Calculated properties

At the vdW-DF2 level, tetragonal HgPbS2 in No. 123 shows a near-Fermi-level density of states (DOS, window half-width ≈ 0.2 eV) of 0.238 states/eV per atom, a mean Fermi velocity ⟨vF⟩ of 5.124 10⁵ m/s, an isotropic shear modulus μ (Hill approximation) of 22.05 GPa, a VRH-averaged elastic modulus E of 57.37 GPa, a C11 of 77.20 GPa and a C12 of 40.25 GPa.
At the PW91 level, tetragonal CuNi2AgAl4 in No. 123 shows a near-Fermi-level density of states (DOS, window half-width ≈ 0.2 eV) of 0.224 states/eV per atom.
At the PBE+D2 level, L12 Ni3Ge (remark: doubtful) shows a near-Fermi-level density of states (DOS, window half-width ≈ 0.2 eV) of 0.471 states/eV per atom.
According to PBE, tetragonal NiCo2Si3 in No. 123 has a near-Fermi-level density of states (DOS, window half-width ≈ 0.2 eV) of 0.653 states/eV per atom.
At the PBE level, B1 TaC shows a near-Fermi-level density of states (DOS, window half-width ≈ 0.2 eV) of 0.309 states/eV per atom and a mean Fermi velocity ⟨vF⟩ of 9.855 10⁵ m/s.
At the rev-vdW-DF2 level, orthorhombic AuPb2Sn2 in No. 37 shows a near-Fermi-level density of states (DOS, window half-width ≈ 0.2 eV) of 0.530 states/eV per atom.
According to LDA, cubic GaSb in No. 225 has a near-Fermi-level density of states (DOS, window half-width ≈ 0.2 eV) of 0.552 states/eV per atom and a mean Fermi velocity ⟨vF⟩ of 11.85 10⁵ m/s.
At the PBE level, monoclinic Ag5CuSn2 in No. 6 (-0.5% uniaxial strain along [100]) shows a near-Fermi-level density of states (DOS, window half-width ≈ 0.2 eV) of 0.253 states/eV per atom.
At the LDA level, tetragonal PbZn2PSb in No. 99 (at 2 GPa) shows a near-Fermi-level density of states (DOS, window half-width ≈ 0.2 eV) of 0.382 states/eV per atom.
According to LDA, cubic Ba2FeCoO6 in No. 225 has a near-Fermi-level density of states (DOS, window half-width ≈ 0.2 eV) of 0.478 states/eV per atom, a spin polarisation of the electronic states near the Fermi level of -58.93 % and a maximum local spin moment of 2.550 Bohr magnetons.
At the PBE level, SrBeTiPb2 in P4/nmm (-0.75% biaxial strain in the (001) plane) (remark: doubtful) shows a near-Fermi-level density of states (DOS, window half-width ≈ 0.2 eV) of 0.632 states/eV per atom, a maximum local spin moment of 1.040 Bohr magnetons and a mean in-plane stress σ∥ (positive = tensile) of -0.843 GPa.
At the WC level, trigonal CoAu2InSn in No. 156 shows a near-Fermi-level density of states (DOS, window half-width ≈ 0.2 eV) of 0.973 states/eV per atom, a spin polarisation of the electronic states near the Fermi level of -59.28 % and a maximum local spin moment of 1.632 Bohr magnetons.